Within PBEsol ΔSCF on r2SCAN+rVV10 geometries, a surface Ta atom (bonded to 10 Ta, and to B of the adsorbate; level with the adsorbate-free surface's top heavy atom; Ta-Ta 2.73 to 3.39 Å, Ta-adsorbate B 2.26 Å) beside reacted BCl3 (split into BCl (on Ta) and 2 × Cl (on Ta)) on bare Ta(110) slab (coverage 0.81 per nm²) (remark: its lab check passed, but had no case like this; other products may be lower) is found to have a Ta 4f7/2 binding energy (referenced to the Fermi level, calibrated to one measured line) of 21.65 eV and a Ta 4f7/2 CLS relative to the substrate component of 0.08 eV.